- C4H7I2NS2 (Cc), at 2.5 GPa: mBJ (remark: doubtful) effective mass of electrons 9.33 m₀
- FeTeCl7 (P1), at 2 GPa: DFT (LDA) (remark: doubtful) effective mass of electrons 5.82 m₀
- C20H16Br2 (P-1), at 1.5 GPa: rVV10 effective mass of electrons 1.36 m₀
- anti-La2O3-type trimagnesium dinitride: DFT-PBEsol effective mass of electrons 0.17 m₀
- Ag3SO4F (P-43m), -1.2% biaxial strain in the (001) plane: HLE17 effective mass of electrons 0.51 m₀
- SnPbGe4Si10 (Amm2), (010) plane strained biaxially by +0.75%: DFT-r2SCAN (remark: doubtful) effective mass of electrons 0.24 m₀
- Ga4B3Sb7 (R3): MVS effective mass of electrons 0.30 m₀
- ordered GaTeCl0.5Br0.5 (P-1), 50% unlike-species pairs, P-1 ordering: r2SCAN+D4 effective mass of electrons 0.35 m₀
- HgZn6Te7 (R3m): DFT-r2SCAN effective mass of electrons 0.09 m₀
- Ca3In2O6 (I4/mmm): DFT-HSE06 effective mass of electrons 0.34 m₀
- C4H11NO2S (Pmn21), applied [100]–[001] shear of +1.12%: r2SCAN+D3(BJ)-ATM effective mass of electrons 0.99 m₀
- diphosphorus trisulfide (Pnma): r2SCAN+D3(BJ) effective mass of electrons 0.41 m₀